First-principles data

1. Sb2SeTe2, 2D form, double layer, interlayer rotation 180°, Te at the Sb top site: PBE+D3 (remark: doubtful) ionization potential (IP) 5.27 eV